When YAg₂ScS₄ (P2/m) is calculated with r2SCAN shifted to the HSE06 gap, the theoretical onset above band gap is 0.47 eV, the onset of direct absorption at 10 per μm is 3.27 eV, the direct absorption at 589 nm is 0.00 per μm and the efficiency of an ideal solar cell 0.5 μm thick by direct absorption is 4.9 %. When Ba₄GaIr₂O₁₀ (Cmc2₁) is calculated with r2SCAN shifted to the HSE06 gap, the theoretical onset above band gap is 0.01 eV, the onset of direct absorption at 10 per μm is 1.43 eV, the direct absorption at 589 nm is 12 per μm and the efficiency of an ideal solar cell 0.5 μm thick by direct absorption is 31.0 %. When CuInZrSeS2 (Cmcm) is calculated with r2SCAN shifted to the HSE06 gap, the theoretical onset above band gap is 0.16 eV, the onset of direct absorption at 10 per μm is 2.26 eV, the direct absorption at 589 nm is 8.9 per μm and the efficiency of an ideal solar cell 0.5 μm thick by direct absorption is 28.4 %. When SrPuO₅ (C2/c) is calculated with r2SCAN shifted to the HSE06 gap, the theoretical onset above band gap is 0.15 eV, the onset of direct absorption at 10 per μm is 2.52 eV, the direct absorption at 589 nm is 0.00 per μm and the efficiency of an ideal solar cell 0.5 μm thick by direct absorption is 12.2 %.